First-principles data

* CaCl2 [R-3m]: r²SCAN+D3(BJ) (remark: doubtful: two programs disagree under rev-vdW-DF2) lattice constant c 16.71 Å
* HfW2O8 [P-3m1]: HSE06+D3 (remark: doubtful: two programs disagree under rVV10) lattice constant c 6.191 Å